| Crystal | Space group | System | Method | Mean atomic volume [Å³/atom] |
|---|---|---|---|---|
| Nb4P5 | I4/m | -0.5% isotropic strain within the (001) plane | DFT (PBEsol) | 16.4 |